Simulation summary

reaction of Pt(acac)2 with SiH2I2 in the gas phase to give Pt(acac)I and SiH2IOC(CH3)(CHC(CH3)(O)), acac: acetylacetonate / transition-state theory with Eckart tunneling on PBE0-D3(BJ)//ωB97X-D3(BJ) (remark: not checked against measurements; a lower saddle may exist; the pair may be trapped as a complex) / log10 of the rate constant in cm³ molecule⁻¹ s⁻¹ (100 °C, high-pressure limit): -30.6 / log10 of the rate constant in cm³ molecule⁻¹ s⁻¹ (200 °C, high-pressure limit): -27.3 / log10 of the rate constant in cm³ molecule⁻¹ s⁻¹ (300 °C, high-pressure limit): -25.2 / log10 of the rate constant in cm³ molecule⁻¹ s⁻¹ (400 °C, high-pressure limit): -23.7
gas-phase ligand exchange Ta((CH3)3CN)(N(CH3)2)3 + SiH(CH3)3 → TaH((CH3)3CN)(N(CH3)2)2 + Si(CH3)3(N(CH3)2) / transition-state theory with Eckart tunneling on PW6B95-D3(BJ)//ωB97X-D3(BJ) (remark: not checked against measurements) / log10 of the rate constant in cm³ molecule⁻¹ s⁻¹ (100 °C, high-pressure limit): -23.4 / log10 of the rate constant in cm³ molecule⁻¹ s⁻¹ (200 °C, high-pressure limit): -22.0 / log10 of the rate constant in cm³ molecule⁻¹ s⁻¹ (300 °C, high-pressure limit): -21.1 / log10 of the rate constant in cm³ molecule⁻¹ s⁻¹ (400 °C, high-pressure limit): -20.4
gas-phase abstraction Co(acac)2 + OH → Co(CH3C(O)CHC(CH2)O)(acac) + H2O, acac: acetylacetonate / transition-state theory with Eckart tunneling on PBE0-D3(BJ)//ωB97X-D3(BJ) (remark: not checked against measurements) / log10 of the rate constant in cm³ molecule⁻¹ s⁻¹ (100 °C, high-pressure limit): -10.6 / log10 of the rate constant in cm³ molecule⁻¹ s⁻¹ (200 °C, high-pressure limit): -11.1 / log10 of the rate constant in cm³ molecule⁻¹ s⁻¹ (300 °C, high-pressure limit): -11.3 / log10 of the rate constant in cm³ molecule⁻¹ s⁻¹ (400 °C, high-pressure limit): -11.4
gas-phase conversion of ReF6 to ReF5I via protonolysis by HI with release of HF / transition-state theory with Eckart tunneling on ωB97M-V//ωB97X-D3(BJ) (remark: this method missed its lab check on rates; strong spin-orbit coupling is left out) / log10 of the rate constant in cm³ molecule⁻¹ s⁻¹ (100 °C, high-pressure limit): -29.8 / log10 of the rate constant in cm³ molecule⁻¹ s⁻¹ (200 °C, high-pressure limit): -26.3 / log10 of the rate constant in cm³ molecule⁻¹ s⁻¹ (300 °C, high-pressure limit): -24.0 / log10 of the rate constant in cm³ molecule⁻¹ s⁻¹ (400 °C, high-pressure limit): -22.3
gas-phase conversion of RhCl3 to Rh(OOH)Cl2 via protonolysis by H2O2 with release of HCl / transition-state theory with Eckart tunneling on ωB97M-V//ωB97X-D3(BJ) (remark: this method missed its lab check on rates; a ground state's spin is unsure; overstated, as the saddle lies below the reactants) / log10 of the rate constant in cm³ molecule⁻¹ s⁻¹ (100 °C, high-pressure limit): -10.1 / log10 of the rate constant in cm³ molecule⁻¹ s⁻¹ (200 °C, high-pressure limit): -10.9 / log10 of the rate constant in cm³ molecule⁻¹ s⁻¹ (300 °C, high-pressure limit): -11.5 / log10 of the rate constant in cm³ molecule⁻¹ s⁻¹ (400 °C, high-pressure limit): -11.9
gas-phase insertion of Ir(acac) into CH4 to form IrH(acac)(CH3), acac: acetylacetonate / transition-state theory with Eckart tunneling on CCSD(T)//ωB97X-D3(BJ) (remark: the same calculation in ωB97M-V missed its lab check on rates; in ωB97M-V at 300 °C it's limited by collisions, so only an upper bound; overstated, as the saddle lies below the reactants; may be far slower at low pressure; its basis overbinds saddles with such heavy atoms, so the barrier is probably too low) / log10 of the rate constant in cm³ molecule⁻¹ s⁻¹ (100 °C, high-pressure limit): -9.2 / log10 of the rate constant in cm³ molecule⁻¹ s⁻¹ (200 °C, high-pressure limit): -9.2 / log10 of the rate constant in cm³ molecule⁻¹ s⁻¹ (300 °C, high-pressure limit): -9.2 / log10 of the rate constant in cm³ molecule⁻¹ s⁻¹ (400 °C, high-pressure limit): -9.1
gas-phase silylation Sc(acac)3 + SiH4 → Sc(SiH3)(acac)2 + Hacac, Hacac: acetylacetone (enol), acac: acetylacetonate / transition-state theory with Eckart tunneling on PBE0-D3(BJ)//ωB97X-D3(BJ) (remark: not checked against measurements) / log10 of the rate constant in cm³ molecule⁻¹ s⁻¹ (100 °C, high-pressure limit): -41.9 / log10 of the rate constant in cm³ molecule⁻¹ s⁻¹ (200 °C, high-pressure limit): -35.9 / log10 of the rate constant in cm³ molecule⁻¹ s⁻¹ (300 °C, high-pressure limit): -32.0 / log10 of the rate constant in cm³ molecule⁻¹ s⁻¹ (400 °C, high-pressure limit): -29.2
gas-phase conversion of RuClF4 to RuCl2F3 via protonolysis by HCl with release of HF / transition-state theory with Eckart tunneling on PBE0-D3(BJ)//ωB97X-D3(BJ) (remark: the same calculation in ωB97M-V missed its lab check on rates; overstated, as the saddle lies below the reactants) / log10 of the rate constant in cm³ molecule⁻¹ s⁻¹ (100 °C, high-pressure limit): -9.5 / log10 of the rate constant in cm³ molecule⁻¹ s⁻¹ (200 °C, high-pressure limit): -9.8 / log10 of the rate constant in cm³ molecule⁻¹ s⁻¹ (300 °C, high-pressure limit): -10.2 / log10 of the rate constant in cm³ molecule⁻¹ s⁻¹ (400 °C, high-pressure limit): -10.6
gas-phase conversion of Sn(CH3)(OH)3 to Sn(OH)4 via protonolysis by H2O with release of CH4 / transition-state theory with Eckart tunneling on CCSD(T)//ωB97X-D3(BJ) (remark: the same calculation in ωB97M-V missed its lab check on rates; its basis overbinds saddles with such heavy atoms, so the barrier is probably too low) / log10 of the rate constant in cm³ molecule⁻¹ s⁻¹ (100 °C, high-pressure limit): -32.3 / log10 of the rate constant in cm³ molecule⁻¹ s⁻¹ (200 °C, high-pressure limit): -28.6 / log10 of the rate constant in cm³ molecule⁻¹ s⁻¹ (300 °C, high-pressure limit): -26.1 / log10 of the rate constant in cm³ molecule⁻¹ s⁻¹ (400 °C, high-pressure limit): -24.3
vapor-phase SiCl2 insertion into a bond of CuI producing Cu(SiCl2I) / transition-state theory with Eckart tunneling on PW6B95-D3(BJ)//ωB97X-D3(BJ) (remark: the same calculation in ωB97M-V missed its lab check on rates; in ωB97M-V at 300 °C it's limited by collisions, so only an upper bound; overstated, as the saddle lies below the reactants; may be far slower at low pressure) / log10 of the rate constant in cm³ molecule⁻¹ s⁻¹ (100 °C, high-pressure limit): -9.6 / log10 of the rate constant in cm³ molecule⁻¹ s⁻¹ (200 °C, high-pressure limit): -9.5 / log10 of the rate constant in cm³ molecule⁻¹ s⁻¹ (300 °C, high-pressure limit): -9.5 / log10 of the rate constant in cm³ molecule⁻¹ s⁻¹ (400 °C, high-pressure limit): -9.4
gas-phase conversion of Rh(CH2CHCH2)(CO)2 to Rh(PH2)(CO)2 via protonolysis by PH3 with release of CH3CHCH2 / transition-state theory with Eckart tunneling on ωB97M-V//ωB97X-D3(BJ) (remark: this method missed its lab check on rates) / log10 of the rate constant in cm³ molecule⁻¹ s⁻¹ (100 °C, high-pressure limit): -25.7 / log10 of the rate constant in cm³ molecule⁻¹ s⁻¹ (200 °C, high-pressure limit): -23.2 / log10 of the rate constant in cm³ molecule⁻¹ s⁻¹ (300 °C, high-pressure limit): -21.5 / log10 of the rate constant in cm³ molecule⁻¹ s⁻¹ (400 °C, high-pressure limit): -20.3
gas-phase conversion of W(NH2)Cl5 to W(NH2)2Cl4 via protonolysis by NH3 with release of HCl / transition-state theory with Eckart tunneling on CCSD(T)//ωB97X-D3(BJ) (remark: the same calculation in ωB97M-V missed its lab check on rates; its basis overbinds saddles with such heavy atoms, so the barrier is probably too low) / log10 of the rate constant in cm³ molecule⁻¹ s⁻¹ (100 °C, high-pressure limit): -19.7 / log10 of the rate constant in cm³ molecule⁻¹ s⁻¹ (200 °C, high-pressure limit): -18.6 / log10 of the rate constant in cm³ molecule⁻¹ s⁻¹ (300 °C, high-pressure limit): -17.8 / log10 of the rate constant in cm³ molecule⁻¹ s⁻¹ (400 °C, high-pressure limit): -17.2
ligand redistribution SiBr4(g) + BCl3(g) → SiBr3Cl(g) + BBrCl2(g) / transition-state theory with Eckart tunneling on PW6B95-D3(BJ)//ωB97X-D3(BJ) (remark: not checked against measurements) / log10 of the rate constant in cm³ molecule⁻¹ s⁻¹ (100 °C, high-pressure limit): -33.9 / log10 of the rate constant in cm³ molecule⁻¹ s⁻¹ (200 °C, high-pressure limit): -29.8 / log10 of the rate constant in cm³ molecule⁻¹ s⁻¹ (300 °C, high-pressure limit): -27.1 / log10 of the rate constant in cm³ molecule⁻¹ s⁻¹ (400 °C, high-pressure limit): -25.2
gas-phase silylation Ir(acac)(cod) + SiHCl3 → Ir(SiCl3)(cod) + Hacac, Hacac: acetylacetone (enol), acac: acetylacetonate, cod: 1,5-cyclooctadiene / transition-state theory with Eckart tunneling on PBE0-D3(BJ)//ωB97X-D3(BJ) (remark: not checked against measurements) / log10 of the rate constant in cm³ molecule⁻¹ s⁻¹ (100 °C, high-pressure limit): -19.1 / log10 of the rate constant in cm³ molecule⁻¹ s⁻¹ (200 °C, high-pressure limit): -18.0 / log10 of the rate constant in cm³ molecule⁻¹ s⁻¹ (300 °C, high-pressure limit): -17.7 / log10 of the rate constant in cm³ molecule⁻¹ s⁻¹ (400 °C, high-pressure limit): -17.4
ligand redistribution ZnCl2(g) + SiH(CH3)3(g) → ZnHCl(g) + SiCl(CH3)3(g) / transition-state theory with Eckart tunneling on PBE0-D3(BJ)//ωB97X-D3(BJ) (remark: not checked against measurements) / log10 of the rate constant in cm³ molecule⁻¹ s⁻¹ (100 °C, high-pressure limit): -23.3 / log10 of the rate constant in cm³ molecule⁻¹ s⁻¹ (200 °C, high-pressure limit): -21.3 / log10 of the rate constant in cm³ molecule⁻¹ s⁻¹ (300 °C, high-pressure limit): -19.9 / log10 of the rate constant in cm³ molecule⁻¹ s⁻¹ (400 °C, high-pressure limit): -18.9
the gas-phase protolysis IrH(PF3)4 + HCl → IrCl(PF3)4 + H2 / transition-state theory with Eckart tunneling on ωB97M-V//ωB97X-D3(BJ) (remark: this method missed its lab check on rates; a lower saddle may exist) / log10 of the rate constant in cm³ molecule⁻¹ s⁻¹ (100 °C, high-pressure limit): -38.9 / log10 of the rate constant in cm³ molecule⁻¹ s⁻¹ (200 °C, high-pressure limit): -33.4 / log10 of the rate constant in cm³ molecule⁻¹ s⁻¹ (300 °C, high-pressure limit): -29.8 / log10 of the rate constant in cm³ molecule⁻¹ s⁻¹ (400 °C, high-pressure limit): -27.2